Task: estimate the DFT (PBEsol) result for a neutral vacancy on the yttrium sublattice in monoclinic Cu2GaY2 in C2/m, #12 (35-atom simulation cell, with respect to the elemental phases).
Answer: formation enthalpy 2.17 eV

Task: estimate the DFT (PBEsol) result for orthorhombic BaCaP2Zn in Cmc21, #36.
Answer: enthalpy of formation -1.01 eV atom⁻¹

Q: What does r2SCAN meta-GGA give for a neutral vacancy on the molybdenum sublattice (next to 10 Mo and 4 Ta) in rhombohedral Mo5Ta2 in R-3m, #166 (28 atoms/cell)?
A: The N(E) within ~0.4 eV of EF is 0.578 states/eV per atom.

Q: What does DFT (PBEsol) give for the (110) surface of Sc4FeGa3 in P4/mmm (9.1 Å film)?
A: The E_vac − EF is 3.82 eV.

Q: What does r2SCAN meta-GGA give for monoclinic Co2Ni3Pt2 in C2/m, #12?
A: The a-axis lattice constant is 8.091 Å, the b is 3.655 Å and the c-axis lattice parameter is 5.832 Å.

Task: estimate the BEEF-vdW result for orthorhombic Mo2S8TaV in Pmm2, #25.
Answer: N(E) within ~0.4 eV of EF 0.521 states/eV per atom

Task: estimate the DFT (PBEsol) result for BaIn2Ga in Amm2.
Answer: lowest Γ-point phonon frequency excluding acoustic modes (imaginary reported as negative) 41.65 cm⁻¹

Task: estimate the HISS result for the (110) surface of Sc3CoZn2 in P4/mmm (4.5 Å film) (remark: doubtful: it includes the strain energy of another functional's geometry).
Answer: γ_surf 1.58 J/m^2

Q: What does DFT (PBEsol) give for a (100)-oriented monoclinic Mn2TiV6 surface in C2/m, #12 (thickness t = 8.8 Å)?
A: The γ_surf is 3.40 J/m^2.

Q: What does HSE03 give for a (100)-oriented orthorhombic O5RuW surface in Pmma, #51 (thickness t = 5.8 Å)?
A: The E_vac − EF is 4.77 eV.

Q: What does r2SCAN meta-GGA give for a silicon dopant on a bismuth site in rhombohedral BiF6Rh in R-3, #148 (1 out of 4)?
A: The total spin magnetic moment of the cell is 1 μB and the maximum site-projected spin moment is 0.266 μB.

Task: estimate the optPBE-vdW result for a neutral Au-on-Bi antisite in K5AuBi2 in R-3m (32-atom cell, from the pure elements) (remark: doubtful: it includes the strain energy of another functional's geometry).
Answer: formation enthalpy 1.38 eV

Q: What does r2SCAN meta-GGA give for a neutral vacancy on the tellurium sublattice in rhombohedral LaSeSrTe in R3m, #160 (28 atoms/cell)?
A: The mean outward displacement of first-shell atoms from the defect site is -0.070 Å and the maximum host-atom displacement is 0.091 Å.

Q: What does r2SCAN meta-GGA give for a nickel dopant on a zinc site (site 4 of 4) in monoclinic Cd3O7Zn4 in Cm, #8 (1 out of 8)?
A: The a-axis lattice constant is 14.43 Å, the b is 3.381 Å, the c-axis lattice parameter is 8.247 Å, the average nearest-neighbor distance at the 4-coordinate dopant site is 1.967 Å and the relative change in mean atomic volume is -0.264 %.

Q: What does vdW-DF give for a nitrogen dopant on an oxygen site (site 4 of 4) in squaric acid (C2HO2) (1 out of 16) (remark: doubtful: it includes the strain energy of another functional's geometry)?
A: The substitutional energy is 3.57 eV.

Q: What does r2SCAN+D4 give for an arsenic dopant on an oxygen site in cubic zinc peroxide in Pa-3, #205 (1 out of 32)?
A: The total spin magnetic moment of the cell is 1 μB and the maximum site-projected spin moment is 0.117 μB.

Q: What does BEEF-vdW give for cubic Al4Fe3Mn4Ti4V in P-43m, #215 (remark: doubtful)?
A: The reflectivity at 589 nm is 54.44 %, the real part of the complex refractive index at 589 nm is 3.796, the absorption index k at 589 nm is 3.214, the real part of the complex refractive index at 193 nm is 1.596 and the absorption index k at 193 nm is 1.836.

Task: estimate the r2SCAN meta-GGA result for a neutral vacancy on the iodine sublattice (site 1 of 2) in rhombohedral BiI6Na2Tl in R3, #146 (30 atoms/cell).
Answer: mean outward displacement of first-shell atoms from the defect site 0.153 Å and maximum host-atom displacement 0.364 Å

Task: estimate the HSE06 hybrid DFT result for Na substituting for Ca (next to 4 Au and 3 Pt) in Ca2PtAu in Amm2 (1 in 12).
Answer: N(E) within ~0.4 eV of EF 0.299 states/eV per atom

Q: What does r2SCAN meta-GGA give for a (11-20)-oriented rhombohedral ClO3Tl surface in R3m, #160 (thickness t = 11.9 Å)?
A: The E_vac − E_CBM is 2.26 eV.

Task: estimate the HSE06 hybrid DFT result for a neutral Co-on-Fe antisite (next to 4 Fe, 4 Mn and 4 Ni) in MnFe4CoNi2 in P2/m (32-atom cell, from the pure elements) (remark: doubtful: it includes the strain energy of another functional's geometry).
Answer: formation enthalpy -0.95 eV

Q: What does r2SCAN meta-GGA give for a (001)-oriented orthorhombic Mo8TaW3 surface in Immm, #71 (thickness t = 9.4 Å)?
A: The γ_surf is 3.60 J/m^2.

Task: estimate the DFT (PBEsol) result for Fe4GaAl5 in P4/mmm.
Answer: lowest Γ-point phonon frequency excluding acoustic modes (imaginary reported as negative) 94.62 cm⁻¹

Task: estimate the HSE03 result for a (110)-oriented tetragonal Al5In surface in P4/mmm, #123 (thickness t = 10.4 Å).
Answer: N(E) within ~0.2 eV of EF 0.399 states/eV per atom